Calculated properties

Cd₇Zn₂(OH)Se₂S₆Cl (Cmc2₁)
functional: HSE06+D3
magnetic moment per atom: 0.00 Bohr magnetons per atom

Be₂₄Hf₂₃Zr₂Te₂₄ (Pmm2)
functional: r2SCAN+rVV10
bulk modulus: 55 GPa

KPd₁₁Ag₂₄ (Cm)
functional: DFT-r2SCAN
modulus of rigidity (G): 35 GPa
E-modulus: 95 GPa

Na₂₂Sb₇S₃₁ (P2)
functional: DFT-HSE06
calculated Eg (direct): 1.65 eV